Task: estimate the DFT-r2SCAN result for Co substituting for Pd in Sc4Pd2AuIn (space group R-3m) (1 in 8).
Answer: density of states within about 0.4 eV of the Fermi level 0.653 states/eV per atom, spin polarisation near the Fermi level 0.43 % and largest spin moment on one atom 1.743 μB

Task: estimate the DFT-HSE06 result for a neutral nickel vacancy defect (VNi) (site 2 of 2) in CoNi₄Si₁₀ (space group C2/m, monoclinic) (calculated in a cell of 45 atoms).
Answer: density of states within about 0.4 eV of the Fermi level 0.192 states/eV per atom

Q: What does DFT-r2SCAN give for a cobalt dopant on a silicon site (CoSi) in SnSiGe₂ (space group Amm2, orthorhombic) (1 out of 8)?
A: The substitution energy is 1.5 eV.

Q: What does rev-vdW-DF2 give for rocksalt strontium polonide?
A: The bulk modulus is 31 GPa.